Computed values

ring cleavage of surface-bound cyclo[C(CH2C)CHCHCHCH] to give the open-chain species CHCHCHCHCCH2C* on Ir(100) by optB88-vdW//rev-vdW-DF2 (remark: not checked against measurements) => ΔrE for separately adsorbed species 0.49 eV